DFT results

| Formula | Symmetry | System | Theory | Mean in-plane normal stress in the tension-positive convention [GPa] |
|---|---|---|---|---|
| beta-tin nitride | P6<sub>3</sub>/m, No. 176 | -3% biaxial strain in the (0001) plane | r2SCAN | -6.980 |